{"formula": "orthorhombic ScGaTe₃", "sg": "Pnma", "xc": "r2SCAN+rVV10 and r2SCAN", "effective longitudinal optical phonon frequency [meV]": 27}
{"formula": "rhombohedral CsNdTe₂", "sg": "R-3m", "xc": "r2SCAN+rVV10 and r2SCAN", "effective longitudinal optical phonon frequency [meV]": 18}
{"formula": "tetragonal Ba₂HfSe₄", "sg": "I4/mmm", "xc": "r2SCAN+rVV10 and r2SCAN", "effective longitudinal optical phonon frequency [meV]": 21}
{"formula": "trigonal Sm₂O₂Se", "sg": "P-3m1", "xc": "DFT (r2SCAN)", "effective longitudinal optical phonon frequency [meV]": 50}
{"formula": "hexagonal Ba₅Re₃O₁₅Cl", "sg": "P6₃cm", "xc": "DFT (r2SCAN)", "effective longitudinal optical phonon frequency [meV]": 38}
{"formula": "orthorhombic Ba₂YAlS₅", "sg": "Cmc2₁", "xc": "r2SCAN+rVV10 and r2SCAN", "effective longitudinal optical phonon frequency [meV]": 33}
{"formula": "monoclinic BiAlS₃", "sg": "P2₁/c", "xc": "r2SCAN+rVV10 and r2SCAN", "effective longitudinal optical phonon frequency [meV]": 28}
{"formula": "orthorhombic Sr₂BiInS₅", "sg": "Cmc2₁", "xc": "r2SCAN+rVV10 and r2SCAN", "effective longitudinal optical phonon frequency [meV]": 29}
{"formula": "tetragonal KPrTe₄", "sg": "P4/nbm", "xc": "r2SCAN+rVV10 and r2SCAN", "effective longitudinal optical phonon frequency [meV]": 18}
{"formula": "triclinic SnBSe₃", "sg": "P1", "xc": "r2SCAN+rVV10 and r2SCAN", "effective longitudinal optical phonon frequency [meV]": 15}
{"formula": "trigonal Mg₂Ga₂Se₂S₃", "sg": "P-3m1", "xc": "r2SCAN+rVV10 and r2SCAN", "effective longitudinal optical phonon frequency [meV]": 38}
{"formula": "orthorhombic Ca₂ScAlS₅", "sg": "Cmc2₁", "xc": "DFT (r2SCAN)", "effective longitudinal optical phonon frequency [meV]": 38}
{"formula": "Ho3Al5O12", "sg": "Ia-3d", "xc": "DFT (r2SCAN)", "effective longitudinal optical phonon frequency [meV]": 74}
{"formula": "orthorhombic Sr₂BN₂F", "sg": "Pnma", "xc": "DFT (r2SCAN)", "effective longitudinal optical phonon frequency [meV]": 49}
{"formula": "trigonal Ca₂SnS₃", "sg": "P-3m1", "xc": "DFT (r2SCAN)", "effective longitudinal optical phonon frequency [meV]": 27}
{"formula": "monoclinic Sr₂RhSbO₆", "sg": "P2₁/c", "xc": "DFT (r2SCAN)", "effective longitudinal optical phonon frequency [meV]": 56}
{"formula": "double perovskite Sr₂CaUO₆", "xc": "DFT (r2SCAN)", "effective longitudinal optical phonon frequency [meV]": 56}
{"formula": "orthorhombic TlCuHfSe₃", "sg": "Cmcm", "xc": "DFT (r2SCAN)", "effective longitudinal optical phonon frequency [meV]": 18}
{"formula": "monoclinic Ba₂CaAl₂As₄", "sg": "C2/m", "xc": "r2SCAN+rVV10 and r2SCAN", "effective longitudinal optical phonon frequency [meV]": 24}
{"formula": "rhombohedral Sc₃AlO₆", "sg": "R-3", "xc": "DFT (r2SCAN)", "effective longitudinal optical phonon frequency [meV]": 90}
{"formula": "Cu2ZrSeS2", "sg": "C2/m", "xc": "DFT (r2SCAN)", "effective longitudinal optical phonon frequency [meV]": 27}
{"formula": "orthorhombic AsPO₄", "sg": "Pnma", "xc": "r2SCAN+rVV10 and r2SCAN", "effective longitudinal optical phonon frequency [meV]": 65}
{"formula": "paratellurite (TeO₂)", "xc": "DFT (r2SCAN)", "effective longitudinal optical phonon frequency [meV]": 58}
{"formula": "rhombohedral Cd₄TeSe₃", "sg": "R3m", "xc": "r2SCAN+rVV10 and r2SCAN", "effective longitudinal optical phonon frequency [meV]": 24}